Compound & System & Method & Remark & Vertical emission energy if radiative (hole capture at charge -1) [eV] & Vertical photoionization energy (hole release from charge 0) [eV] \\
\hline
monoclinic hafnium oxide & H–C complex (H_i–C_O), on the O site with 4 Hf neighbours at a mean 2.20 Å, net spin 1 μB at charge 0 and 0 μB at charge -1, in a metastable form at charge 0 & HSE06 & one charge is never the lowest (negative U); the host also self-traps holes; such energies were too low in their lab check & 1.56 & 3.66 \\